DFT results

Within r2SCAN+U, CaCo3V4O12 (P1, #1) is found to have a shear modulus μ of 102 GPa and a tensile modulus of 264 GPa.

Within r2SCAN, Zr2Se (P6_3/mmc, #194) is found to have a shear modulus μ of 55 GPa and a tensile modulus of 142 GPa.

Within r2SCAN, Y2IrGa8 (P4/mmm) is found to have a shear modulus μ of 48 GPa and a tensile modulus of 122 GPa.

Ta2W3Mo4 (P-3m1, #164) was studied in r2SCAN, where its shear modulus μ equals 122 GPa and its tensile modulus equals 318 GPa.

Pd16PbSi15 (Cm, #8) was studied in r2SCAN, where its shear modulus μ equals 55 GPa and its tensile modulus equals 147 GPa.

LaRh2Al2 (P4/nmm) was studied in r2SCAN, where its shear modulus μ equals 35 GPa and its tensile modulus equals 95 GPa.

Ba3Hg3Bi4 (I-43d, #220) was studied in r2SCAN+rVV10, where its shear modulus μ equals 21 GPa and its tensile modulus equals 54 GPa.

Within r2SCAN, Ni3P2 (C2/m, #12) is found to have a shear modulus μ of 70 GPa and a tensile modulus of 185 GPa.

Within r2SCAN, Li5MgPb3 (P3m1, #156) is found to have a shear modulus μ of 12 GPa and a tensile modulus of 32 GPa.

Within r2SCAN, orthorhombic YFeO3 (Pnma) is found to have a shear modulus μ of 88 GPa and a tensile modulus of 229 GPa.

ErPt7 (Fm-3m, #225) was studied in r2SCAN, where its shear modulus μ equals 63 GPa and its tensile modulus equals 172 GPa.

FeCuAl (P4/nmm) was studied in r2SCAN+rVV10, where its shear modulus μ equals 57 GPa and its tensile modulus equals 152 GPa.

AgHg2InSe4 (Cm) was studied in r2SCAN, where its shear modulus μ equals 13 GPa and its tensile modulus equals 36 GPa.

CaCd2Te3 (Cc) was studied in r2SCAN+rVV10, where its shear modulus μ equals 7 GPa and its tensile modulus equals 21 GPa.

GaTi3N2 (P6_3/mmc, #194) was studied in r2SCAN, where its shear modulus μ equals 128 GPa and its tensile modulus equals 315 GPa.

rhombohedral tungsten(IV) sulfide was studied in r2SCAN+D4, where its shear modulus μ equals 40 GPa and its tensile modulus equals 98 GPa. When WS2 (P63/mmc) is measured, the Young's modulus is 302.4 GPa (monolayer).

Within r2SCAN, LiPd6Pb (P6_3/mmc, #194) is found to have a shear modulus μ of 21 GPa and a tensile modulus of 60 GPa.

Within r2SCAN, NaZn2F6 (P-31m, #162) is found to have a shear modulus μ of 22 GPa and a tensile modulus of 56 GPa.

Within r2SCAN, Zn5Se4S (I-4m2) is found to have a shear modulus μ of 31 GPa and a tensile modulus of 81 GPa.

Within r2SCAN, kagome Fe3Sn2 is found to have a shear modulus μ of 42 GPa and a tensile modulus of 108 GPa.

Within r2SCAN, WNi6Zn (P4/mmm, #123) is found to have a shear modulus μ of 111 GPa and a tensile modulus of 286 GPa.

Within r2SCAN, Ba3Rh4Sn4 (I-43m, #217) is found to have a shear modulus μ of 34 GPa and a tensile modulus of 88 GPa.

Hf4TiC5 (I4/m) was studied in r2SCAN, where its shear modulus μ equals 190 GPa and its tensile modulus equals 453 GPa.

Within r2SCAN, TaFeB3 (Cmcm, #63) is found to have a shear modulus μ of 213 GPa and a tensile modulus of 505 GPa.